Calculated properties

| Compound | Space group | System | Functional | Remark | Result |
|---|---|---|---|---|---|
| rhombohedral MgGa2HfO6 | R3, no. 146 | Li(Mg) defect, 1 out of 4 | PBEsol | - | net spin magnetic moment per cell 0.999 μB; maximum site-projected spin moment 0.106 μB |
| GaAlNP | Pmn21 | Mn substituting for Al, 25% Mn | PBEsol | doubtful: the moment doesn't fit the electron count, so bands are partly filled on this k-mesh | net spin magnetic moment per cell 2.563 μB; maximum site-projected spin moment 2.166 μB |
| K2NiF4-type Ba2SnO4 | - | Cd(Sn) defect, 1 out of 5 | AM05 | - | net spin magnetic moment per cell 2 μB; maximum site-projected spin moment 0.291 μB |
| cubic Rb2VMnF6 | Fm-3m, no. 225 | Ti(V) defect, 1 out of 4 | DSH | - | net spin magnetic moment per cell 9 μB; maximum site-projected spin moment 4.711 μB |
| monoclinic LuVO4 | C2/c, no. 15 | Fe(V) defect, 1 out of 4 | r2SCAN+rVV10 | - | net spin magnetic moment per cell 3 μB; maximum site-projected spin moment 2.166 μB |
| Ba2WO3F4 | Cc | H substituting for O (site 2 of 3), 1 in 12 | MS-PBEl | - | net spin magnetic moment per cell 1 μB; maximum site-projected spin moment 0.706 μB |
| Hg2ZnSTe2 | Cm | Sb substituting for Te (site 2 of 4), 1 in 12 | MS-B86bl | doubtful | net spin magnetic moment per cell 0.209 μB; maximum site-projected spin moment 0.026 μB |
| trigonal KNiRhCl6 | P312, no. 149 | Rh(i)^{0} defect, 27-site supercell | PBEsol | - | net spin magnetic moment per cell 5 μB; maximum site-projected spin moment 1.402 μB |
| CuInSiO4 | Imma | Bi substituting for Si, 1 in 6 | optB88-vdW | - | net spin magnetic moment per cell 1 μB; maximum site-projected spin moment 0.331 μB |
| orthorhombic ordered Sn0.75Ge0.25O2 | C222, no. 21 | In(Sn) defect (site 2 of 2), 1 out of 9 | AM05 | - | net spin magnetic moment per cell 0.998 μB; maximum site-projected spin moment 0.100 μB |
| cubic ordered Hf0.75Ti0.25O2 | P-43m, no. 215 | N(O) defect (3-fold site), 1 out of 16 | PBEsol | - | net spin magnetic moment per cell 1 μB; maximum site-projected spin moment 0.552 μB |
| hexagonal CsAlF4 | - | Sn(Al) defect, 1 out of 6 | rMS-RPBEl | - | net spin magnetic moment per cell 0.999 μB; maximum site-projected spin moment 0.515 μB |
| rock-salt PbSe | Fm-3m | Ta substituting for Pb, 1 in 16 | LDA | doubtful: the moment doesn't fit the electron count, so bands are partly filled on this k-mesh | net spin magnetic moment per cell 1.308 μB; maximum site-projected spin moment 0.969 μB |
| famatinite-type In0.25Ga0.75P | I-42m, no. 121 | Vac(In)^{0} defect, 32-site supercell | LDA | doubtful | net spin magnetic moment per cell 0.135 μB; maximum site-projected spin moment 0.011 μB |
| Cd2GeAs4 | Pnma | Mn substituting for Ge, 1 in 4 | optB88-vdW | doubtful: the moment doesn't fit the electron count, so bands are partly filled on this k-mesh | net spin magnetic moment per cell 3.402 μB; maximum site-projected spin moment 3.691 μB |
| trigonal Mn3Se4Te2 | P3m1, no. 156 | Vac(Se)^{0} defect (site 1 of 4), 36-site supercell | HISS | doubtful: the k-mesh, or the interpolation on it, may be too coarse | net spin magnetic moment per cell 38.77 μB |
| orthorhombic LaO2 | Immm, no. 71 | Zr(La) defect, 1 out of 10 | r2SCAN | - | net spin magnetic moment per cell 1 μB; maximum site-projected spin moment 0.318 μB |
| orthorhombic Ba2CuF6 | Cmce, no. 64 | Vac(F)^{0} defect (12-fold site), 36-site supercell | r2SCAN | - | net spin magnetic moment per cell 3 μB; maximum site-projected spin moment 0.633 μB |
| orthorhombic MgGeN2 | Pna21 | Ir substituting for Ge, 1 in 8 | PBEsol+SOC | - | net spin magnetic moment per cell 0.990 μB; maximum site-projected spin moment 0.418 μB; largest magnitude of the atomic orbital moment μL 0.187 μB |
| monoclinic BaV3O8 | P21/m, no. 11 | Cl(O) defect (site 6 of 6), 6.25% Cl doping | PBEsol | - | net spin magnetic moment per cell 3 μB; maximum site-projected spin moment 0.668 μB |
| rhombohedral Sr3YRhO6 | R-3c, no. 167 | Ca(Y) defect, 1 out of 4 | r2SCAN | - | net spin magnetic moment per cell 1 μB; maximum site-projected spin moment 0.218 μB |
| orthorhombic Cu2ZnSiS4 | Pmn21, no. 31 | I(S) defect (site 1 of 3), 3.12% I doping | r2SCAN+D3(BJ)-ATM | - | net spin magnetic moment per cell 1 μB; maximum site-projected spin moment 0.208 μB |
| montebrasite (LiHAlPO5) | - | Pb(Al) defect (site 1 of 2), 1 out of 4 | PBEsol | - | net spin magnetic moment per cell 0.997 μB; maximum site-projected spin moment 0.213 μB |
| monoclinic CoTeBr | C2/m, no. 12 | Co(i)^{0} defect, 36-site supercell | r2SCAN+rVV10 | doubtful | net spin magnetic moment per cell 5 μB; maximum site-projected spin moment 2.038 μB |
| orthorhombic SiO2 | P212121, no. 19 | Be(Si) defect (site 2 of 2), 6.25% Be doping | PBEsol | - | net spin magnetic moment per cell 2 μB; maximum site-projected spin moment 0.360 μB |
| rhombohedral GaS | R-3m, no. 166 | Ti(Ga) defect, 1 out of 14 | PBEsol | - | net spin magnetic moment per cell 1 μB; maximum site-projected spin moment 1.026 μB |
| MnAlF5 | Cmcm | Ga substituting for Al, 1 in 6 | r2SCAN+rVV10 | - | net spin magnetic moment per cell 30 μB; maximum site-projected spin moment 4.361 μB |
| B6P5As | Cm | neutral P vacancy (site 1 of 5), 24-atom cell | HSE06 | - | net spin magnetic moment per cell 1 μB; maximum site-projected spin moment 0.328 μB |
| trigonal BaCuO6I | P312, no. 149 | S(O) defect, 16.7% S doping | r2SCAN+D3(BJ) | - | net spin magnetic moment per cell 2 μB; maximum site-projected spin moment 0.908 μB |
| Pb6S5Se | Pmmm | Sb substituting for S (site 3 of 3), 1 in 10 | HSE06 | doubtful: a missing or small moment may come from starting with too little spin, or none | net spin magnetic moment per cell 0.000 μB; maximum site-projected spin moment 0.000 μB |
| PtBr2I2 | C2/m | S substituting for Br, 1 in 10 | rVV10 | doubtful: the moment doesn't fit the electron count, so bands are partly filled on this k-mesh | net spin magnetic moment per cell 1.111 μB; maximum site-projected spin moment 0.587 μB |
| orthorhombic ordered Ga0.125Al0.875N | Amm2, no. 38 | Vac(Al)^{0} defect (site 1 of 5), 48-site supercell | r2SCAN | doubtful: the moment doesn't fit the electron count, so bands are partly filled on this k-mesh | net spin magnetic moment per cell 0.851 μB; maximum site-projected spin moment 0.369 μB |